DFT results

At the PBEsol level, CdSnSiO5 in C2/c (remark: doubtful) shows a harmonic average of the effective mass of holes over crystal directions of 3.592 mₑ.
According to MVS, K2AlInO4 in P2/m (remark: doubtful) has a harmonic average of the effective mass of holes over crystal directions of 1.548 mₑ.
At the r²SCAN level, MgTlAsCl6 in P312 shows a harmonic average of the effective mass of holes over crystal directions of 1.546 mₑ.
At the PBEsol level, SrZrO2Se in P4mm shows a harmonic average of the effective mass of holes over crystal directions of 0.930 mₑ, a VRH shear modulus G of 37.11 GPa, a Young's modulus (Voigt–Reuss–Hill average) of 98.15 GPa, an elastic stiffness constant C11 of 188.9 GPa and an elastic stiffness constant C12 of 62.16 GPa.
At the SOGGA level, PbHg2S3 in Cc shows a harmonic average of the effective mass of holes over crystal directions of 0.954 mₑ.
According to optB88-vdW, ScInSb2Se6 in R3m (remark: doubtful: the gap is so narrow that the bands may be inverted) has a harmonic average of the effective mass of holes over crystal directions of 0.465 mₑ.
According to r²SCAN, RbMgAsBr5Cl in P1 (remark: doubtful) has a harmonic average of the effective mass of holes over crystal directions of 5.969 mₑ.
At the BEEF-vdW level, Al4NP2As in P-4m2 (remark: doubtful) shows a harmonic average of the effective mass of holes over crystal directions of 0.330 mₑ.
At the r2SCAN+D3(BJ) level, ordered K0.4Li0.6I in C2/m shows a harmonic average of the effective mass of holes over crystal directions of 0.930 mₑ.
At the MGGAC level, Ag3AlGa2S6 in P31m shows a harmonic average of the effective mass of holes over crystal directions of 0.701 mₑ.
At the LDA level, AgLiSn2Br6 in R3 shows a harmonic average of the effective mass of holes over crystal directions of 2.497 mₑ.
According to LDA, InAl3P3Sb in P3m1 (remark: doubtful: the gap is so narrow that the bands may be inverted) has a harmonic average of the effective mass of holes over crystal directions of 0.258 mₑ.
According to r2SCAN+D3(BJ), MgLi4P2 in P42/mnm has a harmonic average of the effective mass of holes over crystal directions of 0.438 mₑ.
According to TASK, Na2Li2ZrO4 in C2/m (remark: doubtful) has a harmonic average of the effective mass of holes over crystal directions of 1.668 mₑ.
At the PBEsol level, AuIrO2 in P63/mmc (remark: doubtful: two programs disagree under PBEsol) shows a harmonic average of the effective mass of holes over crystal directions of 3.278 mₑ.
At the TM level, MgTiIrGa in F-43m shows a harmonic average of the effective mass of holes over crystal directions of 0.713 mₑ.